compound  system  method  q<sub>ads</sub> (Bader) [e]  ΔΦ (after minus before adsorption) [eV]  maximum harmonic vibrational wavenumber of the adsorbate [1/cm]
CH<sub>2</sub>OH on EtCp-precovered Rh(211) (1.7 EtCp/nm²)  cell cross-section 1.78 nm^2  rev-vdW-DF2  -0.12  -0.05  3280